DFT results

- Y₄Zn₃Al (R3̄m), (101̄0) face, 7.2 Å film: PBEsol work function 3.37 eV
- KO₃Br (R3m), (112̄0) face, 11.9 Å film: HSE06@PBE calculated smallest direct gap 5.478 eV